* monoclinic niobium boride NbB3 (space group C2/c, No. 15), tantalum on the niobium site (TaNb), 25% Ta substitution: hybrid DFT (HSE06) density of states within about 0.4 eV of the Fermi level 0.187 states/eV per atom
* tetragonal Sr2CoO2Cl2 (space group I4/mmm, No. 139), copper on the cobalt site (CuCo), on 1 of 5 sublattice sites: r²SCAN+rVV10 density of states within about 0.4 eV of the Fermi level 0.051 states/eV per atom, spin polarisation near the Fermi level -26.14 %, net spin moment of the cell 10.99 μB, largest spin moment on one atom 2.486 μB
* monoclinic ordered Si0.5Ge0.3125Sn0.1875 (space group Cm, No. 8), gallium on the silicon site (GaSi) (site 7 of 8), on 1 of 16 sublattice sites: DFT (r2SCAN) density of states within about 0.4 eV of the Fermi level 0.088 states/eV per atom
* Pd6InSb (space group P-6m2): rev-vdW-DF2 density of states within about 0.4 eV of the Fermi level 0.464 states/eV per atom
* cubic Ir-Co-Ga compound IrCo2Ga (space group F-43m, No. 216), manganese on the cobalt site (MnCo) (next to 4 Co and 4 Ir), 6.25% Mn substitution: DFT-PBEsol density of states within about 0.4 eV of the Fermi level 1.019 states/eV per atom, spin polarisation near the Fermi level -56.10 %, net spin moment of the cell 27.62 μB, largest spin moment on one atom 3.111 μB
* Hf2Nb3C5 (space group C2/m), Ti substituting for Nb (site 1 of 2), 1 in 9: hybrid DFT (HSE06) density of states within about 0.4 eV of the Fermi level 0.227 states/eV per atom
* monoclinic iridium nickel selenide IrNiSe4 (space group C2/m, No. 12): r²SCAN+rVV10 density of states within about 0.4 eV of the Fermi level 0.410 states/eV per atom
* Ba3SrPd2Au (space group R3m): DFT-PBEsol density of states within about 0.4 eV of the Fermi level 0.590 states/eV per atom, energy of mixing from Sr4Pd2Au and Ba4Pd2Au in the R-3m structure 13.69 meV/atom
* rhombohedral Nb-W compound Nb3W4 (space group R-3m, No. 166), neutral antisite tungsten on the niobium sublattice (WNb) (next to 4 Nb and 4 W), 28-atom simulation cell: DFT (r2SCAN) density of states within about 0.4 eV of the Fermi level 0.530 states/eV per atom
* rhombohedral hafnium zirconium nitride Hf2Zr2N3 (space group R3m, No. 160): DFT-PBEsol (remark: doubtful: the average over energy may be far from the value at the Fermi level itself, and can even change the other way) density of states within about 0.4 eV of the Fermi level 0.437 states/eV per atom
* MgYSn2 (space group P4/mmm), Ca substituting for Mg, 1 in 8: OFR2 density of states within about 0.4 eV of the Fermi level 0.490 states/eV per atom
* hexagonal yttrium zinc germanide YZnGe (space group P63/mmc, No. 194): r²SCAN+D3(BJ)-ATM density of states within about 0.4 eV of the Fermi level 0.209 states/eV per atom
* sudovikovite (platinum diselenide): DFT (r2SCAN) density of states within about 0.4 eV of the Fermi level 0.210 states/eV per atom
* orthorhombic niobium tungsten selenide NbW3Se8 (space group Pmm2, No. 25): LAK density of states within about 0.4 eV of the Fermi level 0.247 states/eV per atom
* rhombohedral CoTeS2 (space group R-3m, No. 166), phosphorus on the sulfur site (PS), 25% P substitution: r²SCAN+rVV10 density of states within about 0.4 eV of the Fermi level 0.513 states/eV per atom
* tetragonal Pt-Al compound Pt8Al21 (space group I41/a, No. 88), gallium on the platinum site (GaPt) (10-fold site), on 1 of 16 sublattice sites: r²SCAN+SOC density of states within about 0.4 eV of the Fermi level 0.207 states/eV per atom
* Ta3Ti2C5 (space group R-3m), neutral Ta vacancy (site 2 of 2), 40-atom cell: BEEF-vdW density of states within about 0.4 eV of the Fermi level 0.248 states/eV per atom
* triclinic titanium selenide Ti3Se5 (space group P-1, No. 2), neutral titanium-site vacancy (VTi) (site 3 of 4), 32-atom simulation cell: r²SCAN-L density of states within about 0.4 eV of the Fermi level 0.567 states/eV per atom
* tetragonal Ce-Zn-Al compound CeZn2Al2 (space group I4/mmm, No. 139): mBEEF density of states within about 0.4 eV of the Fermi level 0.954 states/eV per atom, spin polarisation near the Fermi level 66.28 %, largest spin moment on one atom 0.883 μB
* tetragonal Mg-Ag-In compound Mg4Ag3In (space group P4/mmm, No. 123), gallium on the indium site (GaIn), on 1 of 4 sublattice sites: r²SCAN+SOC density of states within about 0.4 eV of the Fermi level 0.257 states/eV per atom
* C15 TiCo2 (space group Fd-3m), Nb substituting for Ti, 1 in 8: DFT (r2SCAN) density of states within about 0.4 eV of the Fermi level 1.332 states/eV per atom
* orthorhombic yttrium silver nickel germanide Y2AgNi3Ge4 (space group C222, No. 21), aluminum on the germanium site (AlGe) (site 2 of 3), on 1 of 12 sublattice sites: hybrid DFT (HSE06) density of states within about 0.4 eV of the Fermi level 0.341 states/eV per atom
* VMo2CrN4 (space group P-6m2), W substituting for Mo, 1 in 8: hybrid DFT (HSE06) (remark: doubtful: the cell isn't fully relaxed) density of states within about 0.4 eV of the Fermi level 0.354 states/eV per atom
* orthorhombic barium gallium oxide Ba4GaO (space group Pmn21, No. 31): optB88-vdW density of states within about 0.4 eV of the Fermi level 0.805 states/eV per atom